{"formula": "V₃TaN", "sg": "Pm3̄m", "xc": "LDA", "density of states within about 0.2 eV of the Fermi energy [states/eV per atom]": 1.048}
{"formula": "SrPdAuSi₂", "sg": "I4̄m2", "case": "under uniaxial strain of +1.2% in the [110] direction", "xc": "r2SCAN", "mean atomic volume [Å³/atom]": 19}
{"formula": "Ge₃SiO₈", "sg": "C2/m", "xc": "PET-OMAD-S (machine-learned potential)", "polycrystalline shear modulus in the Voigt-Reuss-Hill approximation [GPa]": 145.3, "aggregate Young's modulus Y (VRH) [GPa]": 361.8, "isotropic Poisson ratio (VRH)": 0.245, "polycrystalline longitudinal sound velocity [km/s]": 8.652, "speed of sound (shear waves, polycrystal) [km/s]": 5.029, "θ_D from elastic constants [K]": 798.5}
{"formula": "SrRu₂GeAs", "sg": "I4mm", "xc": "SCAN", "remark": "doubtful: it includes the strain energy of another functional's geometry", "formation energy [eV per atom]": -0.7}
{"formula": "Sc₆YGaO₁₂", "sg": "R3̄", "xc": "PBEsol", "formation energy [eV per atom]": -3.4}
{"formula": "Al₂AsSb", "sg": "I4̄2d", "case": "+2.4% equibiaxial strain in (001)", "xc": "r2SCAN", "computed minimum direct band gap [eV]": 1.308}
{"formula": "PdSe₂", "sg": "P2₁/c", "case": "at a pressure of 2 GPa", "xc": "vdW-DF3-opt2", "minimum optical phonon frequency ω_min at the Γ point (imaginary modes negative) [1/cm]": 54.35}
{"formula": "AgPbBr₃", "sg": "P1", "xc": "r2SCAN", "average electronic part of the relative permittivity": 4.065, "directionally averaged long-wavelength refractive index": 2.016}
{"formula": "Cd₂GeTe₄", "sg": "I4̄", "xc": "PET-MAD-S 1.6 (machine-learned potential)", "mean atomic volume [Å³/atom]": 34}
{"formula": "LaGaSe₂", "sg": "P2₁", "xc": "PBEsol", "hole effective mass (harmonic mean over directions) [mₑ]": 0.435, "polycrystalline shear modulus in the Voigt-Reuss-Hill approximation [GPa]": 37.27, "aggregate Young's modulus Y (VRH) [GPa]": 92.11, "isotropic Poisson ratio (VRH)": 0.236, "polycrystalline longitudinal sound velocity [km/s]": 4.119}
{"formula": "Al₇P₂As₃N₂", "sg": "R3m", "xc": "PBEsol", "remark": "without LO-TO splitting", "highest phonon wavenumber at q = 0 (without LO–TO splitting) [1/cm]": 682}
{"formula": "ZnGaAsO", "sg": "Pca21", "xc": "r2SCAN", "remark": "without LO-TO splitting", "highest phonon wavenumber at q = 0 (without LO–TO splitting) [1/cm]": 486}
{"formula": "CaGe₄O₉", "sg": "C2", "case": "+1% equibiaxial strain in (010), other strain components zero", "xc": "PBE0-1/3", "computed minimum direct band gap [eV]": 6.627}
{"formula": "Au₂In₂TeSe₃", "sg": "C2", "xc": "PBEsol", "bulk modulus B [GPa]": 26}
{"formula": "Gd₄P₃Sb", "sg": "Cmmm", "xc": "PET-OMat-S (machine-learned potential)", "mean atomic volume [Å³/atom]": 25}
{"formula": "Y₂Sc₂Se₃S", "sg": "Pm", "case": "-3% equibiaxial strain in (001)", "xc": "r2SCAN", "minimum optical phonon frequency ω_min at the Γ point (imaginary modes negative) [1/cm]": 103.3}